Simulation summary

| Formula | Case | Functional | Remark | Result |
|---|---|---|---|---|
| bare Mo(110) | surface Mo atom (bonded to 10 Mo, and to 2 C of the adsorbate; level with the adsorbate-free surface's top heavy atom; one of 2 alike) beside reacted C2H4 (split into C2H2 (on Mo) and 2 × H (on Mo)), coverage 0.89 per nm² | r2SCAN ΔSCF on r2SCAN+rVV10 geometries | other products may be lower | core-level Mo 3d5/2 binding energy (from the Fermi level, calibrated to one measured line) 227.74 eV; core-level Mo 3d5/2 binding-energy shift (relative to the substrate's own line) -0.16 eV; initial-state part of the Mo 3d5/2 shift (relative to the substrate's own line) -0.08 eV; final-state (screening) part of the Mo 3d5/2 shift (relative to the substrate's own line) -0.08 eV |
| hydroxylated monoclinic HfO2(-111), with 2.3 terminal OH and 2.3 bridging OH per nm² | Mo atom (in Cl4Mo; bonded to 4 Cl, and to 2 O of the surface) of the adsorbed product of the step O-H* + MoCl5 → O-MoCl4* + HCl, coverage 0.76 per nm² | r2SCAN ΔSCF on r2SCAN+rVV10 geometries | its lab check passed, but had no case like this; its calibration, in a metal, may not carry over; the product may have lower forms; about the mean of a spin-split line; functionals disagree widely; less sure for a transition metal in a compound | core-level Mo 3d5/2 binding energy (from the vacuum level of the adsorbate-free surface, calibrated to one measured line) 236.74 eV |